Calculated properties

Crystal & Case & Functional & Remark & Result \\
\hline
otherwise H-covered Si(001)-2×1 with rebonded SB steps & reaction Ga(C2H5)3(g) → Ga(C2H5)2* + C2H5* (dissociative adsorption) at two neighbouring rebonded atoms at a step's foot (bare Si and bare Si), 4.73 nm² cell & r2SCAN+rVV10 & this method missed its lab check on barriers; no saddle was found; the barrier from the intact adsorbed state is unknown & barrier height with respect to the start of the path 0.00 eV \\
amorphous SiO2 with 4.1 OH per nm², carrying the product of Ru(chd)(CO)3 → Ru(chd)(CO)2* + CO & reaction Ru(chd)(CO)2* + H2 → Ru(chd)(CO)2(H2) (which leaves the surface), 1.45 nm² supercell & r2SCAN+rVV10 & not checked against measurements; a higher saddle may lie on the way; one patch of a glass that a learned potential made; the precursor's own reaction is doubtful; the slab has a lower form & activation energy from the adsorbed state 0.18 eV; TS energy relative to separated reactants 0.17 eV; largest barrier from any local minimum along the path 0.24 eV \\
H-covered 4H-SiC(000-1) & reaction H(g) + H* → H2(g) (abstraction by a radical) at a surface C atom, 0.98 nm² surface cell & HSE06-D3(BJ)//r2SCAN+rVV10 & r2SCAN+rVV10 missed its lab check on barriers & activation barrier relative to the adsorbed state 0.13 eV; transition state energy with respect to the isolated reactants 0.15 eV; activation energy of the reverse reaction starting from the adsorbed products 0.31 eV; overall barrier height, largest energy difference between any state and a later, higher one, counting desorption 0.15 eV \\
chlorine-passivated Si0.5Ge0.5(100)-2×1 surface with a single Cl bonded to every dimer atom & etch step (*Ge)2(*GeCl)SiCl + HCl(g) → (*Ge)2SiCl2 + *GeHCl (HCl breaking the Si-Ge dimer bond), at the silicon atom that originally has one 2.04 Å Si-Cl bond and 2.38, 2.39 and 2.46 Å Si-Ge bonds, losing the 2.46 Å bond, 1.22 nm² per cell & HSE06-D3(BJ)//r2SCAN+rVV10 with a ωB97M-V cluster correction & r2SCAN+rVV10 missed its lab check on barriers; one random arrangement of the alloy & activation barrier relative to the adsorbed reactants 1.91 eV; barrier height relative to the separated reactants 1.75 eV; reverse activation barrier 1.92 eV; ΔE‡_overall (maximum of E_j − E_i with state j after state i) 1.91 eV \\